Calculations on PtPd3P (space group C2/m) with r2SCAN+SOC yield a density of states N(E) averaged over approximately E_F ± 0.4 eV of 0.448 states/eV per atom.